AlMo₂WN₄(11-20) [P3m1, no. 156], film thickness 5.9 Å by r2SCAN meta-GGA => mean NN distance 1.925 angstrom, distance between the top and bottom atomic planes of the slab 4.935 angstrom, shortest interatomic distance d_min 1.813 angstrom
SrPd2Ge2 [I4/mmm], (100) surface, 6.6 Å film by r2SCAN meta-GGA => mean NN distance 2.623 angstrom, distance between the top and bottom atomic planes of the slab 4.511 angstrom, shortest interatomic distance d_min 2.422 angstrom